| formula | symmetry | theory | remark | bulk over shear modulus | longitudinal sound speed [km/s] | transverse sound speed [km/s] | mean sound speed [km/s] | Debye temperature [K] | minimum lattice thermal conductivity [W/(m K)] |
|---|---|---|---|---|---|---|---|---|---|
| orthorhombic LiCoPdO4 | No. 74 | r²SCAN+U | - | 2.02 | 6.56 | 3.58 | 3.99 | 552 | 1.6 |
| orthorhombic BaLaNi2 | No. 38 | DFT (r2SCAN) | metallic, and in good metals electrons carry most of the heat | 1.80 | 2.56 | 1.45 | 1.61 | 159 | 0.33 |
| cubic antiperovskite Ca3GeO | - | DFT (r2SCAN) | - | 1.16 | 6.45 | 4.09 | 4.49 | 486 | 1.1 |
| triclinic Sr2La2MgTi3O12 | No. 1 | DFT (r2SCAN) | - | 1.79 | 7.02 | 3.97 | 4.42 | 574 | 1.6 |
| cubic Zn3BeS4 | No. 215 | DFT (r2SCAN) | - | 1.98 | 6.03 | 3.31 | 3.69 | 418 | 1.0 |
| triclinic ZnGa2SeS3 | No. 1 | DFT (r2SCAN) | - | 1.62 | 4.67 | 2.72 | 3.02 | 322 | 0.72 |
| hexagonal Ti10Si3Sb3 | No. 189 | DFT (r2SCAN) | metallic, and in good metals electrons carry most of the heat | 2.54 | 5.89 | 3.00 | 3.36 | 389 | 1.0 |
| orthorhombic perovskite sodium magnesium trifluoride | - | DFT (r2SCAN) | - | 1.66 | 6.72 | 3.88 | 4.31 | 575 | 1.6 |
| rhombohedral Ca4MgZn3 | No. 166 | DFT (r2SCAN) | metallic, and in good metals electrons carry most of the heat | 1.63 | 4.45 | 2.59 | 2.87 | 289 | 0.61 |
| orthorhombic Ba2MgAsP | No. 36 | r²SCAN+rVV10 | - | 1.64 | 4.13 | 2.39 | 2.66 | 251 | 0.50 |
| rhombohedral Rh4Ir2Pd | No. 166 | DFT (r2SCAN) | metallic, and in good metals electrons carry most of the heat | 1.89 | 5.68 | 3.16 | 3.52 | 435 | 1.1 |
| CaCo4O8 | C2/m | r²SCAN+U | - | 1.77 | 6.42 | 3.64 | 4.05 | 534 | 1.5 |
| BiPtS | P213 | DFT (r2SCAN) | metallic, and in good metals electrons carry most of the heat | 2.90 | 3.68 | 1.79 | 2.01 | 215 | 0.52 |
| tetragonal Y2Ni3AuSi4 | No. 115 | DFT (r2SCAN) | metallic, and in good metals electrons carry most of the heat | 2.01 | 5.85 | 3.20 | 3.57 | 427 | 1.1 |
| orthorhombic Pd5Ge | No. 65 | DFT (r2SCAN) | metallic, and in good metals electrons carry most of the heat | 5.27 | 4.43 | 1.72 | 1.95 | 237 | 0.73 |
| MnTiVSe4 | Cm | DFT (r2SCAN) | - | 1.65 | 4.46 | 2.58 | 2.87 | 313 | 0.72 |
| orthorhombic SrAu2Si | No. 63 | DFT (r2SCAN) | metallic, and in good metals electrons carry most of the heat | 2.47 | 3.31 | 1.70 | 1.90 | 203 | 0.48 |
| Zr3Ti2 | C2/c | DFT (r2SCAN) | metallic, and in good metals electrons carry most of the heat | 2.64 | 5.09 | 2.55 | 2.86 | 309 | 0.75 |
| Rb3Nb(O2)4 | I-42m | DFT (r2SCAN) | - | 2.18 | 3.73 | 1.99 | 2.22 | 259 | 0.66 |
| orthorhombic GdC6N9 | No. 63 | DFT (r2SCAN) | - | 2.04 | 4.45 | 2.43 | 2.71 | 332 | 0.88 |
| La3Pt2Ge3 | Cmcm | DFT (r2SCAN) | metallic, and in good metals electrons carry most of the heat | 2.02 | 3.96 | 2.16 | 2.41 | 249 | 0.55 |
| hexagonal AgCrS2 (silver chromium disulfide) | No. 194 | DFT (r2SCAN) | - | 3.56 | 4.73 | 2.14 | 2.41 | 266 | 0.69 |
| monoclinic CoIr5 | No. 12 | DFT (r2SCAN) | metallic, and in good metals electrons carry most of the heat | 1.62 | 5.46 | 3.18 | 3.53 | 438 | 1.1 |
| hexagonal Pd6Ga2As | No. 189 | DFT (r2SCAN) | metallic, and in good metals electrons carry most of the heat | 4.23 | 4.52 | 1.92 | 2.17 | 261 | 0.76 |
| triclinic NaLiB2N2H10 | No. 2 | r²SCAN+rVV10 | - | 2.46 | 4.87 | 2.50 | 2.80 | 413 | 1.3 |
| tetragonal BaIrSnGe2 | No. 107 | DFT (r2SCAN) | metallic, and in good metals electrons carry most of the heat | 1.99 | 4.12 | 2.26 | 2.52 | 263 | 0.59 |
| tetragonal Pt4Cu3Al | No. 139 | DFT (r2SCAN) | metallic, and in good metals electrons carry most of the heat | 3.12 | 4.48 | 2.12 | 2.39 | 298 | 0.85 |
| hexagonal DyCo3Ga2 | No. 191 | DFT (r2SCAN) | metallic, and in good metals electrons carry most of the heat | 2.23 | 4.87 | 2.58 | 2.88 | 350 | 0.93 |
| rhombohedral Sr2Pd3O8 | No. 166 | DFT (r2SCAN) | - | 2.98 | 5.54 | 2.67 | 3.00 | 371 | 1.0 |
| tetragonal Sr2Pd3AgZn4 | No. 115 | DFT (r2SCAN) | metallic, and in good metals electrons carry most of the heat | 4.16 | 3.75 | 1.60 | 1.81 | 198 | 0.52 |
| orthorhombic Ti6Fe5Ru | No. 71 | DFT (r2SCAN) | metallic, and in good metals electrons carry most of the heat | 1.81 | 7.15 | 4.03 | 4.49 | 568 | 1.5 |
| orthorhombic Mg6Pd5As | No. 71 | DFT (r2SCAN) | metallic, and in good metals electrons carry most of the heat | 2.99 | 4.62 | 2.22 | 2.50 | 294 | 0.79 |